compound; space group; method; remark; top zone-centre optical mode [1/cm]
ScZrZn2; Amm2; PET-OMAD-S (machine-learned potential); without LO-TO splitting; 230